Simulation summary

- Ba2Pt [R-3m], (10-110) surface, ending in Ba over Pt: r2SCAN+rVV10 surface energy 0.43 J/m²
- Sr3CuRhO6 [C2/c], (010) surface, ending in Sr2O2 over Sr: r²SCAN surface energy 1.07 J/m²
- Ag2NiCr2S6 [C2/m], (100) surface, ending in S over 2 S: r²SCAN surface energy 0.60 J/m²
- intermetallic Ca2Cu (0 0 1) [No. 62], Ca termination above Ca and Cu: r2SCAN+rVV10 surface energy 0.51 J/m²
- NH4BePO4 [Pna21], (110) surface, ending in half a plane of O over 2 H: r²SCAN surface energy 0.52 J/m²
- BaTe [Pm-3m], (100) surface, ending in half a plane of Te over Ba: r2SCAN+rVV10 surface energy 0.69 J/m²
- C6H6CuN5 [Pmmn], (001) surface, ending in N over 2 C, 2 N (out of N2H2), 2 H (out of N2H2), Cu, C2H4 and 2 N: r2SCAN+rVV10 surface energy 0.20 J/m²
- HoBi2O4Br (1 0 2) [No. 123], O termination above O and Bi: r²SCAN surface energy 0.59 J/m²
- BaSrMgAsP (1 0 0) [No. 36], BaSrMgAsP termination above BaSrMgAsP: r2SCAN+rVV10 surface energy 1.04 J/m²
- intermetallic Zn3Al5 (1 0 4) [No. 123], Zn3Al5 termination above Zn3Al5: r²SCAN surface energy 0.78 J/m²
- orthorhombic silver indium sulfide (1 0 0), AgInS2 termination above AgInS2 and AgInS2: r²SCAN surface energy 0.44 J/m²
- barium gold phosphide (BaAu2P4) [No. 70], (0 0 1) surface, half a layer of Ba termination above 2 P: r²SCAN surface energy 0.45 J/m²